Simulation summary

[r2SCAN on r2SCAN+rVV10 geometries] hydroxylated (-111) surface of monoclinic ZrO₂ with 4.5 bridging OH groups per nm², surface Zr atom (bonded to 6 O, and to N of the adsorbate; 1.5 Å below the adsorbate-free surface's top heavy atom) beside intact adsorbed pyridine, adsorbed at a surface density of 0.75 × 10¹⁴ per cm²: Bader atomic charge q(Zr) in the electronic ground state = 2.65 e, q_Bader(Zr) with the core hole (hole charge included) = 2.70 e